[DFT (r2SCAN)] amorphous In-Zn oxide (In:Zn = 2:1), O atom (bonded to 3 In and 1 Zn; 3.60 Å from the defect) at interstitial H (charge -1; as a hydroxyl; nearest metals Zn at 2.4 Å, Zn at 2.7 Å, Zn at 2.7 Å, In at 2.8 Å and In at 2.9 Å) (remark: such values missed their lab check; a learned potential made the glass; it may ionize in a larger cell; metals trap two of the electrons, and in HSE06 such forms are almost never as stable as charge +1; includes a lasting rearrangement of the glass; the sign means little, as η is near 1): NQCC C_Q for ¹⁷O = 2.16 MHz, electric-field-gradient (EFG) asymmetry η = 0.94
[ωB97X-D3(BJ)] transition state for gas-phase oxidative addition of GeH4 to RhCl(CO)2 to give RhH(GeH3)Cl(CO)2, spin multiplicity 1, reaction step 2/2: magnitude of the imaginary wavenumber = 32 cm⁻¹, overall charge on the first reactant's atoms by Hirshfeld (stockholder) partitioning = -0.02 e
[ωB97X-D3(BJ)] gas-phase formation of Sn(C2H5)2Cl2 and Zn(C2H5)Cl from Sn(C2H5)Cl3 and Zn(C2H5)2 via ligand exchange: Sn-C distance (new bond, first product) = 2.12 angstrom, Mayer bond index for the Sn-C bond formed in the first product = 1.02, Hirshfeld charge of Sn in the first product = 0.53 e, r(Zn–Cl) for the bond formed in the second product = 2.11 angstrom, second-product Mayer bond order for the newly created Zn–Cl bond = 1.02, Hirshfeld charge on Zn in the second product = 0.50 e
[PBEsol on HSE06 geometries] wurtzite gallium mononitride, tungsten-for-gallium substitution (W_Ga), charge +1, spin 1, about C3v symmetry, nucleus: W with 4 N at 1.98 to 2.03 Å, part of the defect and with the most spin (remark: transition-metal guests' couplings missed their lab check; the orbital term is left out, and may be large; the isotropic part lacks core polarization): ¹⁸³W anisotropic HFCC (A∥ − A_iso)/2 = 5.25 MHz
[r2SCAN on HSE06 geometries] monoclinic ZrO2 (P21/c), Ru on Zr's site, charge -1, spin 1/2, about C1 symmetry, nucleus: O with 3 Zr at 2.09 to 2.15 Å, 2.72 Å from the atom with the most spin (remark: in a test radical the isotropic part was over 25% off the all-electron value): ¹⁷O isotropic hyperfine coupling constant = -25.4 MHz, ¹⁷O anisotropic hfi parameter (A∥ − a)/2 = -6.42 MHz
[LAK on r2SCAN geometries] amorphous oxide with a metal composition of In:Ga:Zn = 2:1:1, In atom (bonded to 6 O; to 5 O without the defect; 3.97 Å from the defect) at an O vacancy (charge 0; the missing O was bonded to 2 In, 1 Ga and 1 Zn; nearest metals Ga at 2.2 Å, Zn at 2.2 Å, In at 2.3 Å, In at 2.6 Å and In at 3.0 Å) (remark: such values missed their lab check, which had only other elements; a learned potential made the glass; includes a lasting rearrangement of the glass): C_Q (e²qQ/h) of ¹¹⁵In = -231 MHz
[r2SCAN+rVV10//rev-vdW-DF2] the reaction Ni(dmap)2* → Ni(dmap)* + dmap* on Ni/Si-terminated NiSi(111) precovered with 3.9 CH3 per nm², 1.54 nm² cell, dmap: 1-dimethylamino-2-propoxide (remark: the same calculation in rev-vdW-DF2 missed its lab check on clean surfaces' barriers; the barrier may be far too high, as the path may not begin at the reactant's lowest pose; the saddle has no imaginary mode on a rigid slab; the layer rearranges into a higher form than its reference, and a lower one may exist; the clean surface was searched harder than the layer; DFT didn't follow the whole path): ETS(covered) − ETS(clean), both relative to the gas phase = 4.28 eV
[r2SCAN molecular dynamics] Si(100)-(2×1), with one H on each dimer atom, after adding 2.5 HCl per nm², one impact of a neutral 25 eV Ar atom, normal incidence, impact line 0.89 Å from a H atom 0.8 Å below the top and 0.40 Å from a Si atom 2.1 Å below the top, slab at 0 K (remark: one trajectory, not a mean): largest recoil energy imparted to any one chlorine atom of the target = 0.41 eV